Computed values

Q: What does GGA-PBEsol give for rhombohedral H4SnNBr3 (R3)?
A: The frequency of the lowest Γ-point optical mode (negative values denote imaginary frequencies) is 45.81 cm-1, the ε∞ (isotropic average) is 5.025 and the long-wavelength index of refraction (isotropic average) is 2.242.

Task: estimate the HSE result for tetragonal Mg3GaN3 (P4/mmm) (remark: without LO-TO splitting).
Answer: top zone-centre optical mode 853 cm-1